{"compound": "InGaZnO₄ (amorphous)", "system": "Ga atom (bonded to 4 O at 1.82 to 1.98 Å), pristine, quenched model 5", "method": "r2SCAN with semicore states", "remark": "such values missed their lab check; a learned potential made the glass", "⁷¹Ga quadrupole coupling C_Q (eQV_zz/h) [MHz]": 29.4}